Calculated properties

LuTe [P-6m2], lattice fixed to that of ZrTe by AM05 -> electronic density of states near the Fermi level (within about 0.2 eV) 0.926 states/eV per atom, average Fermi velocity 3.960 10⁵ m/s
AlPt [P4/mmm] by HISS -> volume 14.3 A^3/atom